Simulation summary

Formula; Functional; Remark; Harmonic-oscillator adsorption free energy at 10 Pa, 200 °C [eV]; Harmonic-oscillator adsorption free energy at 10 Pa, 300 °C [eV]; Harmonic-oscillator adsorption free energy at 10 Pa, 400 °C [eV]
SiH3N(CH3)2 adsorbed on the Mo (111) facet; RPBE//rev-vdW-DF2; "the same calculation in rev-vdW-DF2 missed its lab check on binding energies; some starts fell apart, so it may be short-lived"; 0.15; 0.43; 0.71